Computed values

r2SCAN+rVV10 with HSE06 band edges predicts that the Ti4O5 (101)/As2Te3 (100) interface (remark: this method failed a lab check: a barrier's change between two metals on one substrate) has a Schottky barrier Φ_n of 0.45 eV and a Schottky barrier Φ_p of 0.21 eV.
r2SCAN+rVV10 with HSE06 band edges gives the Ni2Si (101)/CaMg2N2 (10-11) interface (remark: this method failed a lab check: a barrier's change between two metals on one substrate) a Schottky barrier Φ_n of 1.84 eV and a Schottky barrier Φ_p of 1.47 eV.
r2SCAN with HSE06 band edges predicts that a Ni2In/O-terminated diamond (111) stack (remark: this method failed its lab check) has a Schottky barrier Φ_n of 4.03 eV and a Schottky barrier Φ_p of 1.27 eV.
r2SCAN+rVV10 with HSE06 band edges gives the ZrSi2 (021)/RuSb2 (010) interface (remark: this method failed a lab check: a barrier's change between two metals on one substrate) a Schottky barrier Φ_n of -0.10 eV and a Schottky barrier Φ_p of 0.62 eV.